monoclinic CaCdBr4 (calcium cadmium bromide) (C2/m, monoclinic)
functional: r2SCAN+rVV10 shifted to the HSE06 gap
index of refraction for 589 nm light polarized perpendicular to the bc-plane: 1.91
real part of the refractive index for E ∥ c at 589 nm: 1.94
n_b(589 nm): 1.94

hexagonal LuPbH (lutetium lead hydride) (P-6m2, hexagonal)
functional: DFT (r2SCAN)
worst-axis resistivity scaling figure of merit ρ_0 × λ: 76.5 ×10⁻¹⁶ Ω m²

η-carbide-type Cu2Ti4O
functional: DFT (r2SCAN)
DOS at E_F: 0.57 per eV per atom

Sc3PdZn8 (R3m)
functional: DFT (r2SCAN)
bare plasma frequency ω_pl: 3.19 eV
v_F,rms: 3.53 ×10⁵ m/s
electrical resistivity times electron MFP: 18.3 ×10⁻¹⁶ Ω m²
plasma frequency along the direction where it is lowest: 3.03 eV
maximum plasma energy ħω_p: 3.26 eV
ρ_0λ along the best axis: 17.5 ×10⁻¹⁶ Ω m²